First-principles data

crystal & symmetry & case & method & remark & result \\
\hline
Au6InSn & P-6m2 & - & DFT-PBEsol & - & optical extinction coefficient at a wavelength of 193 nm 1.747 \\
Ga$_2$SeSi & I$\bar{4}$2d & - & PBEsol+D3 & - & optical extinction coefficient at a wavelength of 193 nm 2.448 \\
ordered ZnSe$_{0.125}$Te$_{0.875}$ & Pmm2 & +3.6% [100]/[001] shear strain & optB88-vdW+U & doubtful & optical extinction coefficient at a wavelength of 193 nm 2.451 \\
CoCuF$_6$Rh & P312 & - & DFT-r2SCAN & doubtful: two programs disagree under PBEsol & optical extinction coefficient at a wavelength of 193 nm 0.393 \\
KNbO3 & Pm-3m & - & DFT-PBEsol & doubtful: two programs disagree under PBEsol & optical extinction coefficient at a wavelength of 193 nm 0.535 \\
orthorhombic perovskite yttrium scandate & - & - & DFT-r2SCAN & doubtful: two programs disagree under PBEsol & optical extinction coefficient at a wavelength of 193 nm 0.999 \\
BaRhO$_3$ (barium rhodate) & P6$_3$/mmc & - & DFT-PBEsol & doubtful: two programs disagree under PBEsol & optical extinction coefficient at a wavelength of 193 nm 1.138 \\
Al1 Li1 Se4 Ti1 & I$\bar{4}$ & - & DFT-PBEsol & - & optical extinction coefficient at a wavelength of 193 nm 1.472 \\
In$_2$NbO$_8$Ta & P2 & - & DFT-PBEsol & doubtful: two programs disagree under PBEsol & optical extinction coefficient at a wavelength of 193 nm 1.404 \\
Cd$_3$STe$_3$Zn & R3m & - & DFT-PBEsol & - & optical extinction coefficient at a wavelength of 193 nm 2.289 \\
SrNiH6 & R-3m & - & DFT-PBEsol & - & optical extinction coefficient at a wavelength of 193 nm 0.885; long-wavelength refractive index n$_∞$ averaged over polarisation directions 2.425; extraordinary minus ordinary refractive index 0.144 \\
AgC$_2$Rb & P4$_2$/mmc & - & DFT-PBEsol & - & optical extinction coefficient at a wavelength of 193 nm 0.614; mean clamped-ion dielectric constant 3.416; long-wavelength refractive index n$_∞$ averaged over polarisation directions 1.848; extraordinary minus ordinary refractive index -0.212 \\
Br$_3$Cl$_4$Cs$_4$IPb$_2$ & Amm2 & - & DFT-r2SCAN & doubtful & optical extinction coefficient at a wavelength of 193 nm 0.651 \\
Au$_2$MgS$_3$SeSi & Cm & - & DFT-PBEsol & - & optical extinction coefficient at a wavelength of 193 nm 1.748 \\